Calculated properties

* triclinic Mg₂Ag₂Ga₂SeS₅ (#1): r2SCAN+D3(BJ) energy of mixing from MgAgGaSe3 and MgAgGaS3 in the Cm structure -4.562 meV/atom